## Zr2Ni3P3 [Pnma]
PBEsol results
resistivity temperature coefficient α at 300 K: 0.39 % per K
electrical resistivity at 77 K: 9.3 μΩ·cm
8 nm wire resistivity at 300 K along the best of three axes: 84 μΩ·cm
electronic mean free path λ at T = 300 K weighted by contribution to the current: 3.6 nm
τ_Drude (300 K): 12 fs
electronic contribution to the thermal conductivity at 300 K (Wiedemann–Franz law): 9.4 W/(m·K)

## BaPd2In3 [Cmcm]
r2SCAN results
resistivity temperature coefficient α at 300 K: 0.34 % per K
electrical resistivity at 77 K: 9.0 μΩ·cm
8 nm wire resistivity at 300 K along the best of three axes: 63 μΩ·cm
electronic mean free path λ at T = 300 K weighted by contribution to the current: 5.4 nm
τ_Drude (300 K): 9.0 fs
electronic contribution to the thermal conductivity at 300 K (Wiedemann–Franz law): 17 W/(m·K)

## Nb3Ge2 [P4/mbm]
r2SCAN results
resistivity temperature coefficient α at 300 K: 0.36 % per K
electrical resistivity at 77 K: 10 μΩ·cm
8 nm wire resistivity at 300 K along the best of three axes: 65 μΩ·cm
electronic mean free path λ at T = 300 K weighted by contribution to the current: 2.7 nm
τ_Drude (300 K): 5.5 fs
electronic contribution to the thermal conductivity at 300 K (Wiedemann–Franz law): 11 W/(m·K)

## WAl5 [P6_322]
PBEsol + SOC results
resistivity temperature coefficient α at 300 K: 0.40 % per K
electrical resistivity at 77 K: 1.2 μΩ·cm
8 nm wire resistivity at 300 K along the best of three axes: 35 μΩ·cm
electronic mean free path λ at T = 300 K weighted by contribution to the current: 23 nm
τ_Drude (300 K): 28 fs
electronic contribution to the thermal conductivity at 300 K (Wiedemann–Franz law): 64 W/(m·K)